Computed values

Q: What does r²SCAN on a learned potential's geometries give for an extra S atom in amorphous WSi2 (mean over cells) (remark: a learned potential made the glass)?
A: The mean hop length along the easiest endless path is 1.2 angstrom.